Computed values

Y2RuAgC [P4/mmm] was studied in MS-PBEl, where its volume equals 19.4 Å³/atom.

TiTaSi [P4/nmm, #129] was studied in PET-OMat-S (machine-learned potential), where its volume equals 16.7 Å³/atom.

Within DFT-HSE06, AgMg₅ [P6̄2m, #189] is found to have a volume of 21.0 Å³/atom.

YTiNbIr₂ [I4̄m2, #119] was studied in MS-B86bl, where its volume equals 19.7 Å³/atom.